Q: What does r²SCAN+rVV10 give for Cs3LaThSnS6 (0001) (space group P6322)?
A: The VBM depth below vacuum is 1.67 eV.

Q: What does HSE give for La2GaN3 (space group C2/c)?
A: The calculated E_gap is 2.63 eV.

Q: What does HSE give for Gd2MgZrO6 (space group R3)?
A: The E_f is -3.37 eV/atom.

Task: estimate the r²SCAN result for Zr2(CN2)N2 (space group P21/c).
Answer: volume 11.7 Å3/atom

Q: What does r²SCAN+rVV10 give for Zr5InB8Bi (space group P3m1)?
A: The average surface energy γ_avg of the Wulff particle is 0.76 J/m^2, the largest {hkl} Wulff area fraction is 80 %, the flatness of the crystal's equilibrium form is 7.47, the elongation of the Wulff shape is 1, the sphericity Ψ of the equilibrium particle shape is 0.50 and the energy of formation of a 5 nm nanocrystal is -0.744 eV/atom.

Task: estimate the r²SCAN result for Ac2Mo3O12 (space group C2/c).
Answer: compression modulus 54 GPa

Task: estimate the r²SCAN result for CsScO2 (space group R-3m) (remark: with most of the surface rearranged).
Answer: average surface energy γ_avg of the Wulff particle 0.22 J/m^2, largest {hkl} Wulff area fraction 36 %, flatness of the crystal's equilibrium form 1.46, elongation of the Wulff shape 1, sphericity Ψ of the equilibrium particle shape 0.90 and energy of formation of a 5 nm nanocrystal -2.767 eV/atom

Q: What does r²SCAN+rVV10 give for Tl(OH)F2 (11-20) (space group R3m)?
A: The surface formation energy is 0.24 J/m^2.

Task: estimate the r²SCAN+rVV10 result for the (101) surface of Ag2ZnSnS4 (space group I-4).
Answer: surface formation energy 0.54 J/m^2

Task: estimate the band alignment in G0W0 (on r²SCAN's bands) result for Cs2Sr2Te3 (0001) (space group R-3m).
Answer: G₀W₀ ionisation potential (IP) 2.50 eV and depth of the G0W0 quasiparticle conduction band edge below the vacuum level -0.58 eV

Task: estimate the r²SCAN result for Ir3Cu3Ga8 (space group Pm-3m).
Answer: E_f -0.17 eV/atom

Task: estimate the r²SCAN+rVV10 result for the (10-14) surface of Rh2O3 (space group R-3c).
Answer: surface formation energy 2.22 J/m^2

Q: What does HSEsol give for Ba7EuZr2Ti6O24 (space group R3m)?
A: The E_f is -3.39 eV/atom.

Task: estimate the r²SCAN result for ThZr2N (space group Cmmm).
Answer: mass per unit volume 8.62 g cm⁻³, E_coh 6.48 eV/atom and density of states at the Fermi level 0.572 per eV per atom

Q: What does derived from HSE06, and from the study of doping limits (r²SCAN+rVV10, against HSE06's band edges) give for Li4GeSe4 (space group Pnma)?
A: The energy difference between the n-type and p-type doping limits is 1.22 eV.

Task: estimate the r²SCAN result for Ni27Bi15S16 (space group P1).
Answer: largest site-resolved magnetic moment 0.50 μ_B, μ0M 0.00 T, absolute DOS spin polarization at EF 0.00 % and energy advantage of parallel spin alignment over the best alternative arrangement -4 meV per magnetic atom

Task: estimate the a search for surface states (r²SCAN) result for CaMg2AsP (space group Pnma).
Answer: calculated band gap narrowing due to unoccupied surface states 0.45 eV, calculated band gap narrowing due to occupied surface states 0.14 eV and calculated energy range of the band gap covered by surface states 0.59 eV

Q: What does HSEsol give for MgZn4Se5 (space group Imm2)?
A: The magnetic moment is 0.00 Bohr magnetons per atom.

Task: estimate the DD-r²SCANH with spin-orbit coupling result for Ba6Cd2As2S5 (space group R-3m).
Answer: calculated E_gap 1.74 eV

Task: estimate the r²SCAN result for Ca4Ir2HgGe (space group I4/mcm).
Answer: E_f -0.41 eV/atom

Q: What does r²SCAN give for a hydrogen interstitial in Ni9Cu3Ge4Si2 (space group P-62m)?
A: The H binding energy (one added atom) is -0.86 eV, the effective volume of one added hydrogen atom is 3.4 Å^3 and the net cell magnetic moment change ΔM for one added H atom is 0.00 μ_B.

Q: What does r²SCAN0 give for Ba7Ca8ZnO16 (space group Pmn21)?
A: The E_f is -2.82 eV/atom.

Q: What does r²SCAN+rVV10 give for Cs4Li3MgSbTe3 (001) (space group C2/m)?
A: The semilocal ionisation potential IP = E_vac − EV is 2.06 eV and the electron affinity Eea calculated with a semilocal XC functional is 0.21 eV.

Q: What does r²SCAN give for Sc2Te (space group P4/nmm)?
A: The calculated E_gap is 0.00 eV.